DFT results

Eu2AuIn3 (#63) by PBE+U => magnetization M 0.00 μB/atom
Sr4Te3Se (Pm-3m) by DFT-LDA => atomic volume 33.3 Å³/atom